NbW4VC6 (P-6m2); HSE06; calculated band gap: 0.00 eV
Ni5Fe (P4/mmm); LDA; net moment: 0.93 μB per atom
Ti3W2Ta4 (P-3m1); r²SCAN; volume: 17.1 Å³ per atom
AlIn2NSb2 (P3m1), at a pressure of 4 GPa; HSE12s; volume: 24.1 Å³ per atom
Ga3BN2As2 (Cm); PBEsol; density of states within about 0.2 eV of the Fermi level: 0.085 states/eV per atom; shear modulus (Hill average): 66.82 GPa; Young's modulus (Hill average): 168.7 GPa; Poisson's ratio (Hill average): 0.262; longitudinal speed of sound in a polycrystal: 6.033 km/s; transverse speed of sound in a polycrystal: 3.426 km/s
Nb2H (C222); SCAN; energy of formation: -0.19 eV per atom
AlGa2B2N5 (Cm); r2SCAN+D3(BJ); mean electron mass: 0.40 electron masses
Al2Mg2CaSe6 (P1); PBEsol; mean electronic relative permittivity: 5.168; long-wavelength refractive index (mean over directions): 2.273
Al2Co (Fm-3m); SevenNet-l3i5 (machine-learned potential) (remark: without LO-TO splitting); top optical phonon: 277 cm⁻¹
CdSnS2 (Amm2); r2SCAN+rVV10; energy of formation: -0.53 eV per atom
SnAg4In (C2/m); r²SCAN; calculated band gap: 0.00 eV
scandium niobate (Pnc2); vdW-DF-C09 (remark: doubtful: it includes the strain energy of another functional's geometry); energy of formation: -3.38 eV per atom